DFT-r2SCAN gives tetragonal Cu$_{2}$Ge$_{2}$La in I4/mmm a Cu–Ge nearest-neighbor distance of 2.46 angstrom and a La–Ge nearest-neighbor distance of 3.25 angstrom.